Simulation summary

Task: estimate the r2SCAN result for an In atom (bonded to 5 O; 3.53 Å from the defect) at an O vacancy holding two H (charge 0; as two H on metals; the missing O was bonded to 2 In and 1 Zn; nearest metals In at 2.0 Å, In at 2.4 Å, Zn at 3.2 Å, Ga at 3.3 Å and Ga at 3.6 Å) in amorphous InGaZnO4 (remark: such values missed their lab check, which had only other elements; a learned potential made the glass).
Answer: ¹¹⁵In C_Q 242 MHz and electric field gradient asymmetry parameter 0.63